Computed values

glassy As2Se3, reaction As-Se + H2O → As-OH + H-Se of one molecule with one As-Se bond, IS, molecule beside a single 2.52 Å bond chosen for low E_TS, 3 Se around the attacked As and 2 As around the leaving Se, whose other bond lies at 87° to this one by r2SCAN+rVV10 (remark: a learned potential made the glass) => internuclear distance r between the attacked arsenic and the leaving selenium 2.44 Å, distance from the molecule-derived O to the attacked As site 4.51 Å, separation between the incoming molecule's O and the transferred H 0.97 Å, r(leaving Se···transferred H) 3.79 Å